DFT results

| crystal | symmetry | system | functional | remark | result |
|---|---|---|---|---|---|
| Ca3Mg7Ag4 | C2/m | neutral Mg interstitial, 42-atom cell, from the pure elements | r2SCAN+SOC | doubtful: it includes the strain energy of another functional's geometry | formation energy 0.73 eV |
| PtIrSr6 | P-31c, no. 163 | neutral missing Sr atom (v_{Sr}), 32-atom cell, from the pure elements | DFT (LDA) | doubtful: it includes the strain energy of another functional's geometry | formation energy 2.93 eV |
| Ga6FeY2 | Fm-3m, no. 225 | - | DFT (PBEsol) | - | volume 17.4 Å³/atom |
| MgY3N | Pm-3m | neutral Mg-on-Y antisite, 40-atom cell, from the pure elements | vdW-DF3-opt2 | doubtful: it includes the strain energy of another functional's geometry | formation energy 1.01 eV |
| ordered ZnS0.8Te0.2 | I-4, no. 82 | (100)-oriented surface, 8.7 Å film | MACE-MPA-0 (machine-learned potential) | - | surface energy 0.74 J/m2 |
| Bi2NbCaO8 | Cmmm, no. 65 | - | DFT (PBEsol) | - | elastic Debye temperature 424.1 K |
| LiHSe | Cc, no. 9 | neutral missing H atom (v_{H}), 72-atom cell, from the pure elements | DFT (r2SCAN) | - | formation energy 1.12 eV |
| AgCu3Ac4O4SeS3 | Cm, no. 8 | - | DFT (r2SCAN) | - | formation energy -2.24 eV/atom |